First-principles data

| Crystal | Case | Functional | Remark | Lower limit of log10 of the uptake-rate ratio Cu(111)/SiOCH at 150 °C | Lower limit of log10 of the uptake-rate ratio Cu(111)/SiOCH at 250 °C | Lower limit of log10 of the uptake-rate ratio Cu(111)/SiOCH at 350 °C | Upper limit of log10 of the uptake rate on Cu(111) over that on SiOCH at 150 °C | Upper limit of log10 of the uptake rate on Cu(111) over that on SiOCH at 250 °C | Upper limit of log10 of the uptake rate on Cu(111) over that on SiOCH at 350 °C |
|---|---|---|---|---|---|---|---|---|---|
| bare Cu(111) vs. methylated a-SiO2 as a SiOCH model (2.8 nm⁻² Si-CH3, 1.4 nm⁻² OH) | initial uptake of dicarbonyl(cyclopentadienyl)(ethyl)ruthenium after the inhibitor bis(dimethylamino)dimethylsilane (100 Pa; a layer with a one-molecule gap in each cell wherever it stays, which leaves SiOCH with none), p_precursor = 10 Pa | transition-state theory on optB88-vdW//r2SCAN+rVV10 (no better than guessing on published processes) | r2SCAN+rVV10 missed its lab check on sticking probabilities; first steps on ideal surfaces, not a film's selectivity; one patch of a glass that a learned potential made; the limits are for a further step that takes 1 s or no time; the slab may have a lower form; this approach missed its lab check on selectivity; uptake on Cu(111) may be too low | 3.3 | 1.6 | -0.7 | 8.2 | 5.6 | 4.0 |